Relaxed structures from a DFT study of these cases:
- an N vacancy with added H near the interface of Si3N4 on the polar faces of GaN
- an N vacancy near the interface of Si3N4 on the polar faces of GaN

They can include metastable forms and reference structures, such as a clean host or a free molecule. Learned potentials proposed many of the starting structures, and made any amorphous part.

A periodic cell (Ga75H22N145Si50, charge +1, net moment 1 μB), relaxed in r2SCAN:
292
Lattice="11.4786 0 0 -0.4415 11.4701 0 -0.2932 -0.2245 23.9293" pbc="T T T"
H 7.227 10.295 0.027
N 10.15 1.227 0.448
N 0.024 6.624 0.55
N 9.176 4.4 0.691
N 1.672 0.428 0.846
N 6.982 1.961 0.805
N 3.831 2.71 0.84
N 0.753 3.561 0.84
N 6.122 4.977 0.768
N 2.152 8.853 0.838
N 10.524 9.63 0.789
N 4.293 11.085 0.782
N 3.044 5.773 0.877
N 8.292 7.35 0.932
N 5.252 8.074 0.899
N 7.405 10.398 1.016
Ga 8.728 2.495 1.25
Ga 9.219 10.968 1.319
Ga 6.518 0.268 1.448
Ga 3.361 0.896 1.45
Ga 0.39 1.675 1.36
Ga 5.681 3.168 1.408
Ga 10.942 4.871 1.423
Ga 4.741 6.257 1.415
Ga 1.769 7.026 1.371
Ga 10.122 7.834 1.35
Ga 0.824 10.178 1.388
Ga 2.572 4.079 1.464
Ga 7.836 5.555 1.462
Ga 3.903 9.334 1.492
Ga 6.986 8.609 1.563
N 0.336 1.738 3.34
N 8.779 2.502 3.275
N 10.948 4.832 3.348
N 10.083 7.842 3.319
N 9.201 10.931 3.307
N 6.516 0.19 3.405
N 3.455 0.943 3.404
N 5.635 3.255 3.371
N 2.55 3.996 3.41
N 7.856 5.546 3.387
N 4.794 6.312 3.392
N 1.666 7.085 3.36
N 3.888 9.359 3.415
N 0.79 10.119 3.367
N 6.982 8.607 3.471
Ga 1.661 0.447 3.982
Ga 10.072 1.233 3.99
Ga 6.995 1.991 3.954
Ga 3.881 2.729 4.022
Ga 0.782 3.506 3.996
Ga 9.192 4.263 3.983
Ga 6.082 5.023 4.016
Ga 2.999 5.802 3.976
Ga -0.078 6.602 4.027
Ga 8.331 7.33 4.019
Ga 2.098 8.858 4.018
Ga 10.508 9.638 3.982
Ga 7.437 10.422 4.008
Ga 4.324 11.154 4.05
Ga 5.207 8.079 4.057
N 6.984 1.979 5.932
N 9.188 4.274 5.944
N 2.983 5.802 5.947
N 1.662 0.454 5.96
N 10.069 1.22 5.959
N 3.875 2.738 5.976
N 0.778 3.511 5.957
N 6.088 5.024 5.964
N -0.108 6.589 5.986
N 8.311 7.339 5.972
N 5.198 8.09 6.001
N 2.098 8.872 5.97
N 10.498 9.633 5.955
N 7.43 10.404 5.971
N 4.32 11.157 5.997
Ga 6.535 0.202 6.594
Ga 3.421 0.961 6.614
Ga 0.357 1.73 6.617
Ga 8.737 2.488 6.58
Ga 5.647 3.23 6.583
Ga 2.548 4.017 6.591
Ga 10.953 4.788 6.596
Ga 7.853 5.548 6.557
Ga 4.747 6.286 6.58
Ga 1.678 7.086 6.593
Ga 10.055 7.875 6.632
Ga 6.975 8.617 6.574
Ga 3.859 9.373 6.595
Ga 0.781 10.15 6.616
Ga 9.194 10.91 6.609
N 8.73 2.498 8.539
N 5.638 3.217 8.539
N 7.834 5.554 8.513
N 4.74 6.269 8.53
N 1.668 7.093 8.543
N 6.948 8.617 8.549
N 3.847 9.36 8.537
N 6.527 0.181 8.564
N 3.425 0.959 8.574
N 0.367 1.73 8.595
N 2.546 4.01 8.553
N 10.961 4.8 8.557
N 10.018 7.903 8.628
N 0.783 10.151 8.593
N 9.193 10.913 8.573
Ga 9.177 4.296 9.119
Ga 6.073 4.996 9.139
Ga 5.166 8.069 9.079
Ga 10.066 1.236 9.184
Ga 6.968 1.966 9.186
Ga 3.867 2.743 9.208
Ga 0.804 3.515 9.239
Ga 2.962 5.79 9.185
Ga -0.101 6.613 9.153
Ga 8.238 7.323 9.171
Ga 2.095 8.865 9.218
Ga 7.427 10.396 9.181
Ga 4.295 11.135 9.168
Ga 1.687 0.449 9.28
Ga 10.522 9.7 9.3
N 9.157 4.389 11.047
N 5.001 7.968 11.011
N 10.056 1.292 11.121
N 6.075 4.948 11.094
N 2.934 5.779 11.134
N -0.109 6.681 11.079
N 7.482 10.35 11.148
N 4.276 11.082 11.111
N 6.984 1.922 11.158
N 3.875 2.761 11.166
N 0.792 3.549 11.239
N 2.095 8.846 11.179
N 1.732 0.471 11.264
N 10.616 9.86 11.345
H 5.878 8.265 11.416
Ga 6.488 0.087 11.722
Ga 8.748 2.583 11.689
Ga 10.934 4.897 11.654
Ga 7.775 5.599 11.697
Ga 4.708 6.174 11.71
Ga 7.786 8.505 11.701
Ga 5.646 3.169 11.78
Ga 1.657 7.061 11.822
Ga 10.229 8.041 11.846
Ga 3.848 9.316 11.771
Ga 3.5 0.978 11.863
Ga 0.344 1.736 11.853
Ga 2.568 4.037 11.933
Ga 9.151 11.076 11.89
Ga 0.966 10.171 12.035
H 3.794 1.115 13.442
H 0.197 1.513 13.385
N 8.961 2.956 13.536
N 7.061 8.25 13.499
N 6.121 -0.024 13.55
N 10.831 5.198 13.588
N 8.141 5.794 13.573
N 5.036 6.092 13.583
N 1.443 7.122 13.747
N 10.076 7.834 13.714
N 4.096 8.689 13.715
N 2.962 4.274 13.797
N 9.051 0.001 13.924
N 5.588 3.122 13.855
H 0.016 4.515 13.992
N 1.607 9.822 13.959
H 6.563 3.365 14.072
Si 9.19 4.572 14.061
Si 5.543 7.609 14.139
H 4.315 9.619 14.11
Si 8.46 7.413 14.169
Si -0.154 6.81 14.31
Si 4.57 4.639 14.354
H 0.467 2.644 14.463
Si 2.421 8.338 14.481
H 9.352 10.977 14.476
Si 5.606 1.313 14.572
Si 6.985 11.177 14.618
Si 8.852 1.722 14.707
N 0.567 3.394 15.151
N 7.272 1.374 15.264
Si 2.192 3.896 15.273
Si 0.918 10.592 15.257
N 1.536 0.8 15.501
N 9.22 4.336 15.729
N 10.69 10.634 15.674
N 3.389 2.728 15.841
N 4.675 0.445 15.898
N 10.112 1.834 15.901
N 5.727 7.658 15.853
N 8.49 7.836 15.865
N 6.629 10.166 15.92
N -0.356 6.762 16.041
N 4.731 4.823 16.079
Si 10.626 3.457 16.173
N 2.835 8.031 16.156
Si -0.09 0.796 16.283
Si 3.037 1.168 16.279
H 9.054 5.116 16.353
N 1.972 5.243 16.403
Si 7.064 8.58 16.446
Si 9.833 7.568 16.913
Si 4.409 7.915 16.876
N 1.312 10.012 16.892
Si 5.296 10.854 16.917
Si 4.559 3.33 16.979
H 6.446 2.051 17.067
Si 3.472 5.385 17.201
Si 0.524 5.726 17.18
Si -0.343 10.186 17.3
N 4.278 9.56 17.515
N 11.082 4.192 17.618
Si 2.539 9.152 17.603
N 5.714 2.349 17.717
H 6.83 6.032 17.835
N 2.606 1.345 17.923
N 10.324 8.903 17.942
N -0.131 0.305 18
N 9.413 6.419 18.096
N 4.101 6.691 18.086
N 6.868 0.109 18.171
N 3.517 3.992 18.193
N 7.097 8.754 18.152
H 2.068 0.602 18.342
N 0.621 6.73 18.604
H 8.742 2.124 18.672
Si 7.94 5.977 18.8
Si 2.689 2.722 18.935
Si 7.385 10.349 18.884
N 9.653 2.189 19.118
Si 10.07 3.869 19.061
Si 5.923 1.264 19.155
N 8.367 4.412 19.342
N 2.127 8.838 19.333
Si 10.374 0.671 19.421
Si 10.58 6.496 19.387
N 8.993 10.657 19.5
Si 10.124 9.283 19.648
Si 6.514 8.113 19.723
Si 4.296 6.267 19.823
N 4.988 -0.081 19.95
N 1.317 3.018 19.965
Si 1.623 7.258 19.953
N 3.834 2.285 20.112
N 10.94 4.958 20.082
N 5.442 4.889 20.167
N 7.51 6.849 20.249
N 2.586 5.851 20.271
N 9.91 7.759 20.324
N 4.906 7.913 20.272
N 6.653 9.742 20.32
N 6.414 2.46 20.373
Si 7.125 4.026 20.442
N 2.153 0.311 20.504
Si 1.139 4.641 20.619
N -0.013 9.878 20.595
Si 1.731 10.056 20.581
Si 3.787 0.728 20.796
Si 4.908 3.356 20.759
Si 4.79 9.725 20.807
N 10.997 0.926 21.136
Si 1.139 1.587 21.055
H -0.374 10.688 21.116
Si 8.703 7.362 21.477
H 0.178 8.223 21.527
N 0.716 7.357 21.569
N 3.146 9.867 21.676
Si 7.268 10.084 21.922
N 8.369 0.276 22.142
N 7.365 4.295 22.181
N 0.783 4.82 22.328
N 8.213 8.736 22.327
N 4.518 3.628 22.414
N 9.552 6.015 22.366
N 5.536 10.138 22.408
H 7.564 0.821 22.475
N 4.083 0.931 22.473
Si 9.805 1.25 22.5
N 1.677 2.29 22.54
N 10.121 3.025 22.523
H 5.495 6.115 22.566
Si -0.157 6.228 22.655
Si 8.97 4.388 22.843
Si 5.785 4.717 22.946
Si 3.429 2.397 23.047
Si 0.381 3.343 23.046
Si 4.054 10.818 22.96
H 1.915 8.624 23.745
H 10.155 9.388 23.697
H 4.998 7.903 23.809
H 7.944 7.281 23.85

A periodic cell (Ga75H22N145Si50), relaxed in r2SCAN:
292
Lattice="11.4786 0 0 -0.4415 11.4701 0 -0.2932 -0.2245 23.9293" pbc="T T T"
H 7.231 10.289 0.024
N 10.149 1.22 0.447
N 0.022 6.619 0.549
N 9.175 4.395 0.688
N 1.669 0.42 0.842
N 6.981 1.953 0.796
N 3.828 2.704 0.837
N 0.752 3.556 0.837
N 6.12 4.971 0.766
N 2.149 8.847 0.839
N 10.522 9.624 0.789
N 4.292 11.079 0.779
N 3.04 5.769 0.87
N 8.29 7.345 0.928
N 5.249 8.069 0.895
N 7.405 10.392 1.013
Ga 8.726 2.487 1.25
Ga 9.218 10.961 1.325
Ga 6.517 0.261 1.449
Ga 3.357 0.89 1.45
Ga 0.389 1.669 1.362
Ga 5.679 3.159 1.405
Ga 10.941 4.866 1.424
Ga 4.736 6.252 1.415
Ga 1.766 7.02 1.376
Ga 10.119 7.828 1.353
Ga 0.821 10.173 1.394
Ga 2.571 4.075 1.465
Ga 7.834 5.55 1.462
Ga 3.9 9.328 1.493
Ga 6.983 8.603 1.562
N 0.335 1.731 3.338
N 8.777 2.491 3.268
N 10.948 4.827 3.345
N 10.08 7.835 3.316
N 9.199 10.922 3.308
N 6.514 0.181 3.402
N 3.451 0.935 3.401
N 5.632 3.244 3.364
N 2.547 3.991 3.407
N 7.853 5.537 3.381
N 4.788 6.307 3.386
N 1.661 7.079 3.36
N 3.885 9.352 3.414
N 0.785 10.111 3.369
N 6.979 8.599 3.466
Ga 1.658 0.439 3.989
Ga 10.071 1.223 3.994
Ga 6.992 1.982 3.955
Ga 3.877 2.721 4.023
Ga 0.779 3.5 4
Ga 9.191 4.254 3.981
Ga 6.076 5.015 4.011
Ga 2.994 5.797 3.983
Ga -0.085 6.598 4.036
Ga 8.328 7.323 4.023
Ga 2.095 8.851 4.025
Ga 10.505 9.627 3.996
Ga 7.434 10.411 4.017
Ga 5.207 8.072 4.062
Ga 4.322 11.147 4.052
N 6.982 1.969 5.924
N 9.19 4.261 5.929
N 6.075 5.013 5.948
N 2.974 5.798 5.947
N 1.658 0.444 5.962
N 10.068 1.208 5.957
N 3.868 2.73 5.972
N 0.776 3.505 5.955
N -0.118 6.588 5.99
N 8.305 7.326 5.963
N 5.197 8.083 5.999
N 2.095 8.865 5.972
N 10.493 9.617 5.963
N 7.429 10.39 5.973
N 4.317 11.15 5.994
Ga 7.846 5.533 6.549
Ga 6.535 0.191 6.597
Ga 3.418 0.953 6.618
Ga 0.354 1.724 6.624
Ga 8.736 2.479 6.579
Ga 5.643 3.222 6.581
Ga 2.545 4.012 6.597
Ga 10.949 4.786 6.6
Ga 4.743 6.278 6.582
Ga 1.667 7.08 6.606
Ga 6.978 8.598 6.6
Ga 3.858 9.364 6.601
Ga 0.775 10.14 6.629
Ga 9.193 10.899 6.62
Ga 10.032 7.862 6.67
N 8.731 2.482 8.528
N 5.63 3.2 8.528
N 7.819 5.51 8.469
N 4.732 6.261 8.524
N 3.846 9.355 8.538
N 6.526 0.172 8.558
N 3.423 0.953 8.572
N 0.368 1.729 8.595
N 2.543 4.008 8.554
N 10.96 4.803 8.554
N 1.656 7.092 8.552
N 6.951 8.594 8.557
N 0.78 10.146 8.599
N 9.195 10.904 8.578
N 9.977 7.889 8.653
Ga 9.172 4.287 9.108
Ga 6.068 4.981 9.134
Ga 5.168 8.06 9.083
Ga 10.065 1.228 9.187
Ga 6.968 1.958 9.183
Ga 3.864 2.739 9.211
Ga 0.799 3.519 9.243
Ga 2.956 5.791 9.192
Ga -0.125 6.625 9.177
Ga 2.095 8.863 9.23
Ga 7.426 10.376 9.182
Ga 4.297 11.13 9.171
Ga 1.686 0.446 9.288
Ga 8.182 7.25 9.297
Ga 10.518 9.682 9.325
N 9.163 4.389 11.029
N 5.019 7.968 11.012
N 10.062 1.312 11.119
N 6.067 4.941 11.083
N 2.932 5.793 11.139
N -0.125 6.722 11.099
N 7.481 10.389 11.136
N 4.283 11.089 11.112
N 6.985 1.933 11.152
N 3.879 2.771 11.166
N 0.792 3.568 11.237
N 2.121 8.856 11.187
N 1.756 0.502 11.27
H 5.938 8.206 11.363
N 10.679 9.917 11.352
Ga 10.925 4.928 11.644
Ga 7.793 5.714 11.567
Ga 6.497 0.101 11.714
Ga 8.748 2.605 11.678
Ga 4.719 6.173 11.704
Ga 0.348 1.753 11.848
Ga 5.657 3.189 11.772
Ga 1.645 7.077 11.827
Ga 7.87 8.578 11.764
Ga 3.881 9.314 11.774
Ga 3.521 0.995 11.859
Ga 2.569 4.05 11.928
Ga 10.182 8.113 11.889
Ga 9.173 11.083 11.87
Ga 0.995 10.194 12.031
H 3.851 1.138 13.448
H 0.201 1.533 13.383
N 6.122 -0.03 13.543
N 8.951 2.973 13.529
N 8.172 5.841 13.496
N 7.058 8.274 13.527
N 10.842 5.211 13.583
N 5.037 6.096 13.585
N 4.108 8.693 13.725
N 2.965 4.271 13.799
N 1.47 7.121 13.76
N 10.134 7.871 13.776
N 9.048 0.017 13.92
N 5.59 3.128 13.852
H 0.021 4.522 13.976
Si 9.182 4.603 14.021
N 1.626 9.834 13.967
H 6.566 3.367 14.067
Si 8.493 7.439 14.145
Si 5.555 7.611 14.141
H 4.332 9.624 14.112
Si 4.576 4.641 14.349
Si -0.131 6.819 14.323
Si 5.591 1.311 14.55
H 0.463 2.657 14.455
Si 2.436 8.347 14.481
H 9.35 10.992 14.465
Si 6.985 11.178 14.611
Si 8.84 1.734 14.693
N 0.567 3.397 15.155
N 7.261 1.377 15.256
Si 2.193 3.896 15.272
Si 0.918 10.597 15.256
N 1.533 0.806 15.502
N 9.214 4.364 15.698
N 10.689 10.643 15.675
N 3.389 2.726 15.844
N 4.671 0.441 15.897
N 10.1 1.846 15.896
N 5.726 7.654 15.862
N 8.494 7.828 15.865
N 6.631 10.168 15.921
N 4.735 4.82 16.079
N -0.339 6.752 16.057
Si 10.611 3.473 16.153
N 2.837 8.035 16.165
Si -0.097 0.808 16.275
Si 3.036 1.165 16.277
H 9.052 5.144 16.322
N 1.976 5.235 16.413
Si 7.069 8.576 16.436
Si 9.84 7.565 16.906
Si 4.413 7.917 16.881
N 1.312 10.021 16.897
Si 5.298 10.853 16.91
Si 4.562 3.327 16.975
H 6.438 2.038 17.055
Si 3.479 5.382 17.201
Si 0.526 5.718 17.185
Si -0.344 10.194 17.296
N 4.281 9.563 17.523
N 11.068 4.189 17.612
Si 2.539 9.155 17.598
N 5.717 2.344 17.714
H 6.829 6.035 17.833
N 2.609 1.342 17.925
N 10.332 8.903 17.94
N -0.137 0.313 17.998
N 9.415 6.424 18.099
N 4.104 6.688 18.091
N 7.1 8.753 18.149
N 6.874 0.108 18.17
N 3.526 3.989 18.197
H 2.061 0.603 18.338
H 8.748 2.117 18.643
N 0.624 6.72 18.615
Si 7.941 5.979 18.795
Si 2.69 2.721 18.933
Si 7.388 10.346 18.879
Si 5.93 1.261 19.149
N 9.641 2.186 19.125
Si 10.063 3.866 19.054
N 8.361 4.412 19.336
N 2.127 8.835 19.334
Si 10.371 0.671 19.419
Si 10.579 6.492 19.387
N 8.995 10.653 19.501
Si 10.128 9.28 19.643
Si 6.515 8.113 19.717
Si 4.296 6.266 19.823
N 4.99 -0.078 19.949
N 1.313 3.016 19.961
Si 1.625 7.255 19.955
N 3.824 2.287 20.121
N 10.933 4.952 20.082
N 5.442 4.889 20.171
N 7.51 6.849 20.247
N 2.589 5.85 20.277
N 9.913 7.758 20.326
N 4.908 7.913 20.273
N 6.653 9.742 20.316
N 6.41 2.461 20.37
Si 7.122 4.027 20.438
N 2.153 0.308 20.504
Si 1.133 4.638 20.616
N -0.011 9.875 20.595
Si 1.732 10.053 20.578
Si 3.787 0.728 20.794
Si 4.905 3.354 20.757
Si 4.792 9.725 20.802
N 10.997 0.925 21.135
Si 1.138 1.585 21.051
H -0.373 10.685 21.115
Si 8.703 7.361 21.474
H 0.178 8.22 21.531
N 0.717 7.355 21.575
N 3.147 9.864 21.673
Si 7.268 10.082 21.919
N 8.368 0.273 22.142
N 7.365 4.292 22.178
N 0.78 4.816 22.326
N 8.212 8.734 22.325
N 4.518 3.625 22.414
N 9.551 6.013 22.365
N 5.537 10.136 22.405
H 7.566 0.812 22.489
N 4.082 0.927 22.473
Si 9.806 1.247 22.5
N 1.676 2.288 22.537
N 10.12 3.021 22.523
H 5.496 6.112 22.567
Si -0.158 6.225 22.656
Si 8.969 4.385 22.841
Si 5.785 4.713 22.945
Si 3.428 2.393 23.045
Si 0.38 3.339 23.044
Si 4.054 10.814 22.958
H 1.909 8.618 23.746
H 10.154 9.384 23.697
H 7.943 7.276 23.846
H 4.995 7.899 23.805

A periodic cell (Ga75H22N145Si50, charge -1, net moment 1 μB), relaxed in r2SCAN:
292
Lattice="11.4786 0 0 -0.4415 11.4701 0 -0.2932 -0.2245 23.9293" pbc="T T T"
H 7.23 10.309 0.016
N 10.153 1.228 0.443
N 0.025 6.624 0.544
N 9.178 4.401 0.685
N 1.673 0.428 0.835
N 6.984 1.966 0.789
N 3.832 2.711 0.835
N 0.754 3.562 0.836
N 6.125 4.978 0.76
N 2.15 8.853 0.83
N 10.526 9.631 0.781
N 4.294 11.087 0.772
N 3.044 5.774 0.859
N 8.294 7.352 0.921
N 5.251 8.075 0.885
N 7.407 10.403 1.005
Ga 8.728 2.498 1.257
Ga 9.223 10.969 1.32
Ga 6.518 0.275 1.445
Ga 0.393 1.675 1.365
Ga 5.684 3.17 1.412
Ga 10.942 4.871 1.427
Ga 4.74 6.256 1.412
Ga 1.771 7.025 1.375
Ga 10.124 7.836 1.352
Ga 0.825 10.181 1.392
Ga 3.359 0.898 1.452
Ga 2.575 4.083 1.466
Ga 7.838 5.558 1.461
Ga 3.901 9.336 1.484
Ga 6.986 8.612 1.552
N 0.339 1.742 3.337
N 8.78 2.509 3.271
N 10.949 4.834 3.346
N 10.086 7.845 3.309
N 9.207 10.938 3.294
N 6.512 0.202 3.39
N 3.453 0.948 3.399
N 5.637 3.263 3.367
N 2.552 4.001 3.405
N 7.858 5.55 3.377
N 4.796 6.311 3.377
N 1.669 7.087 3.355
N 3.885 9.366 3.398
N 0.789 10.122 3.363
N 6.982 8.613 3.453
Ga 1.661 0.448 3.996
Ga 10.073 1.238 3.997
Ga 6.995 1.999 3.964
Ga 3.884 2.734 4.031
Ga 0.784 3.51 4.006
Ga 9.19 4.273 4
Ga 6.089 5.033 4.03
Ga 3.004 5.806 3.989
Ga -0.078 6.606 4.037
Ga 8.332 7.336 4.022
Ga 5.203 8.082 4.045
Ga 2.099 8.862 4.024
Ga 10.507 9.639 3.994
Ga 7.437 10.433 3.998
Ga 4.324 11.157 4.051
N 6.985 1.995 5.926
N 9.186 4.289 5.948
N 2.992 5.805 5.946
N 7.431 10.43 5.935
N 1.66 0.453 5.963
N 10.07 1.228 5.955
N 3.88 2.745 5.976
N 0.784 3.512 5.956
N 6.1 5.04 5.968
N -0.106 6.593 5.982
N 8.309 7.353 5.952
N 5.184 8.095 5.965
N 2.098 8.878 5.965
N 10.494 9.632 5.954
N 4.318 11.162 5.987
Ga 6.535 0.215 6.596
Ga 3.422 0.965 6.624
Ga 0.355 1.732 6.633
Ga 8.739 2.5 6.595
Ga 5.654 3.25 6.599
Ga 2.553 4.024 6.607
Ga 10.955 4.793 6.61
Ga 7.862 5.582 6.614
Ga 4.758 6.303 6.599
Ga 1.681 7.089 6.602
Ga 6.963 8.638 6.55
Ga 3.863 9.374 6.607
Ga 0.774 10.145 6.636
Ga 9.189 10.912 6.616
Ga 10.04 7.87 6.67
N 6.9 8.689 8.445
N 6.513 0.218 8.547
N 8.737 2.505 8.54
N 5.644 3.244 8.543
N 4.761 6.288 8.536
N 1.687 7.091 8.535
N 3.839 9.372 8.538
N 3.416 0.968 8.573
N 0.366 1.727 8.6
N 2.553 4.017 8.559
N 10.971 4.791 8.555
N 7.859 5.613 8.553
N 10.013 7.881 8.635
N 0.773 10.141 8.603
N 9.189 10.911 8.568
Ga 9.177 4.317 9.146
Ga 5.183 8.096 9.12
Ga 10.062 1.226 9.202
Ga 6.972 1.987 9.196
Ga 3.877 2.75 9.217
Ga 6.113 5.026 9.17
Ga 2.991 5.801 9.199
Ga -0.087 6.605 9.164
Ga 2.1 8.86 9.233
Ga 7.405 10.411 9.174
Ga 4.295 11.145 9.172
Ga 1.681 0.437 9.289
Ga 0.811 3.512 9.254
Ga 10.498 9.659 9.314
Ga 8.158 7.456 9.363
N 5.199 8.041 11.049
N 10.063 1.209 11.14
N 9.212 4.273 11.061
N 6.122 4.934 11.113
N 3.031 5.773 11.14
N 0.046 6.604 11.071
N 7.408 10.395 11.134
N 4.267 11.094 11.108
N 6.985 1.942 11.163
N 3.882 2.737 11.17
N 0.825 3.511 11.248
N 2.147 8.832 11.189
N 1.719 0.429 11.271
N 10.582 9.749 11.347
H 9.094 6.75 11.494
Ga 7.099 8.441 11.469
Ga 6.472 0.126 11.711
Ga 8.773 2.522 11.706
Ga 10.959 4.866 11.653
Ga 7.868 5.579 11.721
Ga 4.817 6.242 11.68
Ga 3.941 9.281 11.741
Ga 5.653 3.186 11.774
Ga 1.739 7.033 11.827
Ga 10.213 7.892 11.783
Ga 3.488 0.957 11.863
Ga 0.341 1.697 11.857
Ga 2.602 4.038 11.918
Ga 9.107 10.957 11.851
Ga 0.947 10.11 12.021
H 3.785 1.115 13.448
H 0.206 1.516 13.398
N 6.104 -0.019 13.549
N 7.049 8.231 13.465
N 8.962 2.926 13.56
N 10.814 5.184 13.595
N 5.025 6.09 13.584
N 8.094 5.746 13.669
N 10.066 7.828 13.689
N 4.097 8.671 13.731
N 2.964 4.258 13.799
N 1.448 7.102 13.754
N 9.032 -0.023 13.939
N 5.586 3.116 13.868
H 0.007 4.512 13.992
N 1.608 9.799 13.97
H 6.561 3.364 14.076
Si 9.171 4.548 14.09
Si 8.445 7.401 14.12
Si 5.554 7.599 14.129
H 4.306 9.609 14.107
Si 4.572 4.641 14.341
Si -0.172 6.812 14.283
H 0.465 2.637 14.454
Si 2.427 8.32 14.475
H 9.328 10.937 14.471
Si 5.602 1.314 14.567
Si 6.968 11.161 14.607
Si 8.848 1.689 14.716
N 0.573 3.37 15.163
N 7.262 1.355 15.28
Si 2.194 3.884 15.265
Si 0.923 10.571 15.257
N 1.54 0.78 15.51
N 10.697 10.615 15.684
N 9.227 4.298 15.761
N 8.492 7.848 15.842
N 4.669 0.436 15.909
N 10.112 1.807 15.919
N 3.384 2.717 15.851
N 5.731 7.64 15.859
N 6.612 10.154 15.917
N -0.358 6.757 16.032
N 4.726 4.815 16.078
Si 10.635 3.431 16.179
N 2.836 8.017 16.167
Si -0.085 0.777 16.278
Si 3.037 1.155 16.281
H 9.072 5.096 16.362
N 1.971 5.23 16.403
Si 7.066 8.569 16.428
Si 9.825 7.564 16.886
Si 4.415 7.904 16.871
N 1.32 10.005 16.905
Si 5.291 10.842 16.906
Si 4.557 3.324 16.973
H 6.434 2.035 17.051
Si 3.472 5.378 17.193
Si 0.521 5.723 17.163
Si -0.334 10.173 17.302
N 4.282 9.548 17.524
N 11.094 4.181 17.623
Si 2.545 9.136 17.598
N 5.716 2.344 17.714
H 6.826 6.024 17.831
N 2.605 1.337 17.929
N 10.326 8.891 17.94
N -0.124 0.291 18.008
N 9.411 6.418 18.086
N 4.102 6.68 18.089
N 7.103 8.746 18.146
N 6.873 0.1 18.168
N 3.52 3.987 18.196
H 2.052 0.6 18.34
H 8.769 2.113 18.622
N 0.623 6.722 18.6
Si 7.941 5.971 18.789
Si 2.685 2.72 18.93
Si 7.388 10.339 18.874
Si 5.934 1.257 19.142
N 9.653 2.181 19.121
Si 10.075 3.864 19.053
N 8.367 4.407 19.335
N 2.13 8.828 19.337
Si 10.377 0.662 19.417
Si 10.578 6.492 19.371
N 8.994 10.649 19.503
Si 10.126 9.274 19.639
Si 6.515 8.108 19.711
Si 4.295 6.261 19.815
N 4.989 -0.078 19.945
Si 1.622 7.25 19.948
N 1.309 3.013 19.962
N 3.818 2.289 20.122
N 10.934 4.957 20.08
N 5.443 4.885 20.165
N 7.511 6.843 20.241
N 2.586 5.845 20.273
N 9.913 7.752 20.319
N 4.909 7.907 20.27
N 6.651 9.737 20.312
N 6.41 2.456 20.366
Si 7.125 4.021 20.434
N 2.153 0.304 20.508
Si 1.133 4.637 20.613
N -0.012 9.87 20.593
Si 1.733 10.048 20.577
Si 3.787 0.729 20.79
Si 4.906 3.352 20.753
Si 4.793 9.722 20.798
N 10.998 0.92 21.136
Si 1.139 1.583 21.053
H -0.373 10.682 21.111
Si 8.703 7.355 21.467
H 0.179 8.218 21.524
N 0.718 7.352 21.569
N 3.15 9.863 21.672
Si 7.27 10.079 21.912
N 8.371 0.271 22.142
N 7.368 4.288 22.173
N 0.78 4.816 22.323
N 8.213 8.731 22.315
N 4.522 3.626 22.41
N 9.552 6.012 22.361
N 5.539 10.137 22.399
H 7.57 0.807 22.497
N 4.085 0.929 22.468
Si 9.808 1.247 22.501
N 1.679 2.289 22.537
N 10.123 3.023 22.519
H 5.502 6.11 22.556
Si -0.157 6.225 22.654
Si 8.971 4.385 22.84
Si 5.79 4.713 22.941
Si 3.432 2.396 23.044
Si 0.382 3.34 23.044
Si 4.057 10.817 22.954
H 1.907 8.623 23.737
H 10.161 9.389 23.689
H 7.95 7.28 23.839
H 4.995 7.901 23.795
